{"compound": "ordered AgAl0.5Ga0.5O2", "space_group": "R-3m, No. 166", "method": "r²SCAN", "formation energy from the elements [eV/atom]": -1.80}
{"compound": "Ga3AlNP3", "space_group": "Pmm2, No. 25", "method": "GGA-PBEsol", "directionally averaged hole effective mass (harmonic mean) [mₑ]": 0.223}